DFT results

We ran harmonic transition-state theory on RPBE//rev-vdW-DF2 on the formation of HCOO* and H* from HCOOH* on the Ru(0001) slab with EtCp preadsorbed at a surface density of 1.3 nm⁻² (1.59 nm² cell) and found that its log10 of the forward rate constant in s⁻¹ at 200 °C is 10.3, its log10 of the forward rate constant in s⁻¹ at 300 °C is 10.7, its log10 of the forward rate constant in s⁻¹ at 400 °C is 11.1 and its log10 of the reverse rate constant in s⁻¹ at 300 °C, per site at unit coverages is 4.5.

We ran harmonic transition-state theory on RPBE//rev-vdW-DF2 on the reaction Al(CH3)3* → Al(CH3)2* + CH3* on Rh(111) precovered with 6.0 Cl per nm² (1.01 nm² cell) (remark: the layer rearranges into a higher form than its reference, and a lower one may exist; may be too fast, as any rise to the separated fragments isn't counted; the reactant is unbound in this method, so this means little) and found that its log10 of the forward rate constant in s⁻¹ at 200 °C is 12.4, its log10 of the forward rate constant in s⁻¹ at 300 °C is 12.4 and its log10 of the forward rate constant in s⁻¹ at 400 °C is 12.4.

We ran harmonic transition-state theory on rev-vdW-DF2 on SiF$_4$* → SiF$_3$* + F* on C49 TiSi$_2$(021) (Si-terminated, a < c < b setting) (remark: this method missed its lab check on barriers; DFT didn't follow the whole path) and found that its log10 of the forward rate constant in s⁻¹ at 200 °C is 7.0, its log10 of the forward rate constant in s⁻¹ at 300 °C is 7.7, its log10 of the forward rate constant in s⁻¹ at 400 °C is 8.3, its log10 of the reverse rate constant in s⁻¹ at 300 °C, per site at unit coverages is 4.3 and its reactive sticking coefficient at 300 °C (log10) is -5.7.

When the elementary step Mo(CO)6* → Mo(CO)5* + CO* on Mo(110) at an H precoverage of 4.6 nm⁻² (in-plane cell area 1.75 nm²) is calculated with harmonic transition-state theory on RPBE//rev-vdW-DF2 (remark: may be too fast, as any rise to the separated fragments isn't counted), the log10 of the forward rate constant in s⁻¹ at 200 °C is 12.6, the log10 of the forward rate constant in s⁻¹ at 300 °C is 12.6, the log10 of the forward rate constant in s⁻¹ at 400 °C is 12.6 and the log10 γ (reaction probability per gas-phase collision with the surface, no blocking by the layer, 300 °C) is 0.0.

We ran harmonic transition-state theory on RPBE//rev-vdW-DF2 on the reaction AlHF* → AlF* + H* on Ir(111) (remark: a bond is so stretched that an adsorbate may be little more than its pieces; no saddle was found on the path) and found that its log10 of the forward rate constant in s⁻¹ at 200 °C is 11.7, its log10 of the forward rate constant in s⁻¹ at 300 °C is 12.1 and its log10 of the forward rate constant in s⁻¹ at 400 °C is 12.4.

We ran harmonic transition-state theory on RPBE//rev-vdW-DF2 on *CCCCC → *CCC + *C2 on the Si-terminated (112) facet of tetragonal-phase WSi$_2$ (remark: the surface itself rearranges) and found that its log10 of the forward rate constant in s⁻¹ at 200 °C is -5.8, its log10 of the forward rate constant in s⁻¹ at 300 °C is -2.4, its log10 of the forward rate constant in s⁻¹ at 400 °C is 0.0 and its log10 of the reverse rate constant in s⁻¹ at 300 °C, per site at unit coverages is 1.9.

We ran harmonic transition-state theory on RPBE//rev-vdW-DF2 on the reaction TaCp(CO)4* → Ta(cyclo[CCHCHCHCH])(CO)4* + H* on Al-terminated Al3Ta(110) (remark: the reactant is unbound in this method, so this means little) and found that its log10 of the forward rate constant in s⁻¹ at 200 °C is 4.8, its log10 of the forward rate constant in s⁻¹ at 300 °C is 6.4 and its log10 of the forward rate constant in s⁻¹ at 400 °C is 7.5.

We ran harmonic transition-state theory on optB88-vdW//rev-vdW-DF2 on the elementary step TiF$_4$* + AlH$_2$* → AlH$_2$F* + TiF$_3$* on the Al-terminated (110) surface of γ-TiAl (remark: the same calculation in rev-vdW-DF2 missed its lab check on barriers) and found that its common logarithm of the rate constant of the forward reaction in s⁻¹ per site, at 200 °C and unit coverages is 6.2, its common logarithm of the rate constant of the forward reaction in s⁻¹ per site, at 300 °C and unit coverages is 7.4 and its common logarithm of the rate constant of the forward reaction in s⁻¹ per site, at 400 °C and unit coverages is 8.2.

We ran harmonic transition-state theory on r2SCAN+rVV10//rev-vdW-DF2 on cleavage of hydrogen from surface-bound SiHOH, with SiOH and H both staying adsorbed, on tetragonal MoSi$_2$(112) terminated by silicon (remark: the same calculation in rev-vdW-DF2 missed its lab check on barriers) and found that its log10 of the forward rate constant in s⁻¹ at 200 °C is 5.6, its log10 of the forward rate constant in s⁻¹ at 300 °C is 6.8 and its log10 of the forward rate constant in s⁻¹ at 400 °C is 7.7.

We ran harmonic transition-state theory on rev-vdW-DF2 on the reaction Al(N(CH3)2)2* → Al(N(CH3)2)* + N(CH3)2* on Al-terminated Al3Ti(110) (remark: this method missed its lab check on barriers) and found that its log10 of the forward rate constant in s⁻¹ at 200 °C is 1.7, its log10 of the forward rate constant in s⁻¹ at 300 °C is 3.9, its log10 of the forward rate constant in s⁻¹ at 400 °C is 5.4 and its log10 of the reverse rate constant in s⁻¹ at 300 °C, per site at unit coverages is 9.0.